Simulation summary

| compound | space group | case | method | remark | result |
|---|---|---|---|---|---|
| As$_{0.125}$Ga$_{1.875}$O$_3$ | C2/m | substitutionally disordered alloy | r²SCAN | - | E$_{mix}$ 27.9 meV per atom; symmetric Margules parameter W 1.191 eV per shared site; density ρ 5.83 g/cm^3; excess volume relative to Vegard's law -1.2 % |
| AgAlS$_{0.75}$Te$_{1.25}$ | I$\bar{4}$2d | substitutionally disordered alloy | r²SCAN+rVV10 | - | E$_{mix}$ 36.5 meV per atom; symmetric Margules parameter W 0.311 eV per shared site; density ρ 5.01 g/cm^3; excess volume relative to Vegard's law -0.5 % |
| V2O4.625Te0.375 | Pmmn | random alloy | r²SCAN+rVV10 | The cell didn't keep the structure that is given, since its atoms moved up to 1.3 Å from their sites, so its values are those of a distorted form | E$_{mix}$ 29.9 meV per atom; symmetric Margules parameter W 0.604 eV per shared site; spin magnetisation per atom 0.00 Bohr magnetons per atom; density ρ 3.85 g/cm^3; excess volume relative to Vegard's law 2.4 % |
| La$_{1.25}$Y$_{0.75}$O$_3$ | Ia$\bar{3}$ | substitutionally disordered alloy | r²SCAN | - | E$_{mix}$ 22.9 meV per atom; symmetric Margules parameter W 0.244 eV per shared site; density ρ 5.62 g/cm^3; excess volume relative to Vegard's law 0.0 % |
| Mn$_{0.25}$Hg$_{0.75}$Se | F$\bar{4}$3m | substitutionally disordered alloy | r²SCAN+rVV10 | - | E$_{mix}$ 8.1 meV per atom; symmetric Margules parameter W 0.086 eV per shared site; spin magnetisation per atom 0.00 Bohr magnetons per atom; density ρ 7.25 g/cm^3; excess volume relative to Vegard's law 0.0 % |
| Ni$_3$Ge$_{0.75}$Sn$_{0.25}$ | Pm$\bar{3}$m | substitutionally disordered alloy | r²SCAN | - | E$_{mix}$ 11.3 meV per atom; symmetric Margules parameter W 0.240 eV per shared site; density ρ 9.47 g/cm^3; excess volume relative to Vegard's law 0.2 % |
| Sn$_{0.514}$Pb$_{0.486}$Te | Fm$\bar{3}$m | substitutionally disordered alloy | r²SCAN+rVV10 | - | E$_{mix}$ 4.2 meV per atom; symmetric Margules parameter W 0.034 eV per shared site; density ρ 7.28 g/cm^3; excess volume relative to Vegard's law 0.4 % |
| Y$_{1.167}$Gd$_{1.833}$GaO$_6$ | Cmc2$_1$ | substitutionally disordered alloy | r²SCAN | - | E$_{mix}$ 1.2 meV per atom; symmetric Margules parameter W 0.017 eV per shared site; density ρ 6.80 g/cm^3; excess volume relative to Vegard's law 0.0 % |
| Fe0.75Ti0.25Pt3 | Pm-3m | random alloy | r²SCAN | - | E$_{mix}$ -10.9 meV per atom; symmetric Margules parameter W -0.233 eV per shared site; density ρ 17.99 g/cm^3; excess volume relative to Vegard's law 0.0 % |
| Ga$_{0.889}$In$_{0.111}$As | F$\bar{4}$3m | substitutionally disordered alloy | r²SCAN+rVV10 | - | E$_{mix}$ 7.6 meV per atom; symmetric Margules parameter W 0.154 eV per shared site; density ρ 5.38 g/cm^3; excess volume relative to Vegard's law 0.0 % |
| TiSe$_{0.524}$Te$_{1.476}$ | P$\bar{3}$m1 | substitutionally disordered alloy | r²SCAN+rVV10 | - | E$_{mix}$ 6.1 meV per atom; symmetric Margules parameter W 0.047 eV per shared site; density ρ 5.87 g/cm^3; excess volume relative to Vegard's law 1.2 % |
| Cu$_{0.25}$Ge$_{0.75}$Se | Pnma | substitutionally disordered alloy | r²SCAN+rVV10 | The cell didn't keep the structure that is given, since its atoms moved up to 1.3 Å from their sites, so its values are those of a distorted form | E$_{mix}$ 54.0 meV per atom; symmetric Margules parameter W 0.576 eV per shared site; spin magnetisation per atom 0.00 Bohr magnetons per atom; density ρ 5.68 g/cm^3; excess volume relative to Vegard's law -2.5 % |
| YV0.5P0.5O4 | I41/amd | random alloy | r²SCAN | - | E$_{mix}$ 3.9 meV per atom; symmetric Margules parameter W 0.094 eV per shared site; density ρ 4.24 g/cm^3; excess volume relative to Vegard's law 0.1 % |
| Lu1.5Ho0.5Ge2O7 | P41212 | random alloy | r²SCAN | - | E$_{mix}$ 0.2 meV per atom; symmetric Margules parameter W 0.006 eV per shared site; density ρ 7.18 g/cm^3; excess volume relative to Vegard's law 0.0 % |
| B$_{0.031}$Ga$_{0.969}$N | F$\bar{4}$3m | substitutionally disordered alloy | r²SCAN | - | E$_{mix}$ 27.6 meV per atom; symmetric Margules parameter W 1.849 eV per shared site; density ρ 6.09 g/cm^3; excess volume relative to Vegard's law 0.0 % |
| Co21GeWB6 | Fm-3m | random alloy | r²SCAN | - | E$_{mix}$ -2.5 meV per atom; symmetric Margules parameter W -0.147 eV per shared site; spin magnetisation per atom 0.87 Bohr magnetons per atom; density ρ 9.21 g/cm^3; excess volume relative to Vegard's law 0.1 % |
| LaGa$_{0.125}$Cu$_{0.875}$O$_3$ | R$\bar{3}$c | substitutionally disordered alloy | r²SCAN | - | E$_{mix}$ 6.8 meV per atom; symmetric Margules parameter W 0.310 eV per shared site; spin magnetisation per atom 0.00 Bohr magnetons per atom; density ρ 7.23 g/cm^3; excess volume relative to Vegard's law 0.1 % |
| Pb$_{0.125}$Cd$_{0.875}$S | P6$_3$mc | substitutionally disordered alloy | r²SCAN+rVV10 | The cell didn't keep the structure that is given, since its atoms moved up to 1.0 Å from their sites, so its values are those of a distorted form | E$_{mix}$ 24.7 meV per atom; symmetric Margules parameter W 0.453 eV per shared site; density ρ 5.05 g/cm^3; excess volume relative to Vegard's law -0.9 % |
| CaMo$_{0.25}$V$_{0.75}$O$_3$ | Pnma | substitutionally disordered alloy | r²SCAN+U | - | E$_{mix}$ -1.8 meV per atom; symmetric Margules parameter W -0.047 eV per shared site; spin magnetisation per atom 0.00 Bohr magnetons per atom; density ρ 4.50 g/cm^3; excess volume relative to Vegard's law 0.1 % |
| Nb$_{1.25}$V$_{0.75}$O$_5$ | C2/c | substitutionally disordered alloy | r²SCAN | - | E$_{mix}$ 13.3 meV per atom; symmetric Margules parameter W 0.198 eV per shared site; density ρ 4.88 g/cm^3; excess volume relative to Vegard's law 0.5 % |
| Sc$_{0.35}$Y$_{0.65}$VO$_4$ | I4$_1$/a | substitutionally disordered alloy | r²SCAN | - | E$_{mix}$ 8.3 meV per atom; symmetric Margules parameter W 0.220 eV per shared site; density ρ 4.61 g/cm^3; excess volume relative to Vegard's law 0.1 % |
| SnSe$_{0.625}$S$_{0.375}$ | Pnma | substitutionally disordered alloy | r²SCAN+rVV10 | - | E$_{mix}$ 3.7 meV per atom; symmetric Margules parameter W 0.031 eV per shared site; density ρ 5.69 g/cm^3; excess volume relative to Vegard's law 0.4 % |
| W0.65V0.35S2 | R3m | random alloy | r²SCAN+rVV10 | - | E$_{mix}$ 14.4 meV per atom; symmetric Margules parameter W 0.190 eV per shared site; density ρ 6.28 g/cm^3; excess volume relative to Vegard's law -1.1 % |
| Ru$_{0.367}$Ga$_{0.633}$P | F$\bar{4}$3m | substitutionally disordered alloy | r²SCAN | - | E$_{mix}$ 146.4 meV per atom; symmetric Margules parameter W 1.261 eV per shared site; spin magnetisation per atom 0.00 Bohr magnetons per atom; density ρ 4.83 g/cm^3; excess volume relative to Vegard's law 0.7 % |
| Ga0.111In0.889Sb | F-43m | random alloy | r²SCAN+rVV10 | - | E$_{mix}$ 4.7 meV per atom; symmetric Margules parameter W 0.095 eV per shared site; density ρ 5.67 g/cm^3; excess volume relative to Vegard's law 0.0 % |
| Mn$_{0.75}$Al$_{0.25}$B$_2$ | P6/mmm | substitutionally disordered alloy | r²SCAN | - | E$_{mix}$ 31.0 meV per atom; symmetric Margules parameter W 0.496 eV per shared site; density ρ 4.74 g/cm^3; excess volume relative to Vegard's law 1.3 % |
| GdSc$_{0.625}$Al$_{0.375}$O$_3$ | Pnma | substitutionally disordered alloy | r²SCAN | - | E$_{mix}$ 24.2 meV per atom; symmetric Margules parameter W 0.517 eV per shared site; spin magnetisation per atom 0.00 Bohr magnetons per atom; density ρ 6.89 g/cm^3; excess volume relative to Vegard's law 0.5 % |
| CuGaSe$_{1.25}$S$_{0.75}$ | I$\bar{4}$2d | substitutionally disordered alloy | r²SCAN | - | E$_{mix}$ 7.1 meV per atom; symmetric Margules parameter W 0.061 eV per shared site; density ρ 5.17 g/cm^3; excess volume relative to Vegard's law -0.1 % |
| Ca0.25La0.75Ni2Ge2 | I4/mmm | random alloy | r²SCAN | - | E$_{mix}$ 2.1 meV per atom; symmetric Margules parameter W 0.055 eV per shared site; density ρ 7.30 g/cm^3; excess volume relative to Vegard's law 0.3 % |
| SrSn$_{0.875}$Zr$_{0.125}$O$_3$ | Pnma | substitutionally disordered alloy | r²SCAN | - | E$_{mix}$ -3.9 meV per atom; symmetric Margules parameter W -0.179 eV per shared site; density ρ 6.25 g/cm^3; excess volume relative to Vegard's law 0.0 % |
| Ta1.5Nb0.5GaC | P63/mmc | random alloy | r²SCAN | - | E$_{mix}$ -2.3 meV per atom; symmetric Margules parameter W -0.025 eV per shared site; density ρ 11.65 g/cm^3; excess volume relative to Vegard's law 0.0 % |
| V0.5Ti0.5O2 | C2/m | random alloy | r²SCAN+U | - | E$_{mix}$ 10.5 meV per atom; symmetric Margules parameter W 0.126 eV per shared site; spin magnetisation per atom 0.17 Bohr magnetons per atom; density ρ 3.85 g/cm^3; excess volume relative to Vegard's law 0.4 % |